Simulation summary

[r²SCAN] (110)-oriented NbPt2 surface (Immm, No. 71), 6.8 Å thin film: mean nearest-neighbour distance = 2.678 Å, film thickness (nucleus to nucleus) = 4.638 Å, min. internuclear distance = 2.676 Å